{"formula": "KErS2", "sg": "R-3m", "case": "electrons", "xc": "r2SCAN + spin-orbit coupling", "thermoelectric power at 300 K and a carrier density of 1e+18 cm⁻³ [uV/K]": -535, "thermoelectric power at 300 K and a carrier density of 1e+19 cm⁻³ [uV/K]": -338, "thermoelectric power at 300 K and a carrier density of 1e+20 cm⁻³ [uV/K]": -156, "thermoelectric power at 300 K and a carrier density of 1e+21 cm⁻³ [uV/K]": -43}
{"formula": "monoclinic ZnAl2Se2S2", "sg": "C2", "xc": "r2SCAN meta-GGA", "NLO coefficient d_powder [pm/V]": 8.57, "maximum SHG coefficient d for parallel pump and harmonic polarizations [pm/V]": 12.1, "Miller's rule coefficient Δ [pm/V]": 0.117}